DFT results

According to TPSS, Ag2AuIn (space group P3m1) has a calculated band gap E_g of 0.0 eV.
According to optB88-vdW, ordered Zr1.5Ti1.5Sn (space group P-6m2) (superlattice period 1 + 1) has an electronic density of states near the Fermi level (within about 0.4 eV) of 1.188 states/eV per atom.